Computed values

| crystal | symmetry | theory | remark | energy of formation [eV/atom] |
|---|---|---|---|---|
| YbAl2Ge2 | P-3m1 | HSE | doubtful: it includes the strain energy of another functional's geometry | -0.4 |
| ordered NbTe₁.₇₅S₀.₂₅ | P3m1 | r2SCAN+D3(BJ) | - | -0.6 |
| ordered InTe₀.₅S₀.₅ | Pmn2₁ | rMS-RPBEl | doubtful: it includes the strain energy of another functional's geometry | -0.3 |
| Ba₅Pb₃O₈ | I4mm | rev-vdW-DF2 | - | -2.2 |